Calculated properties

* BiHg4In2SbSr2 in Cm: r²SCAN+rVV10 (remark: doubtful: it includes the strain energy of another functional's geometry) energy of mixing from SrHg2InBi and SrHg2InSb in the C2/m structure 0.608 meV/atom